Calculated properties

We ran HSE06 on substitutional Ru (RuGe) in diamond-cubic Ge (at the measured lattice, charge -1, spin 1/2, about C3v symmetry, nucleus: Ge with 1 Ru at 2.37 Å and 3 Ge at 2.45 Å, 2.37 Å from the atom with the most spin) (remark: sensitive to the k-mesh) and found that its net unpaired spin inside the atomic Voronoi polyhedron is 0.083 electrons, its s-orbital spin population in the atom's PAW sphere is 0.012 electrons and its local p-channel spin population (PAW-sphere projection) is 0.022 electrons.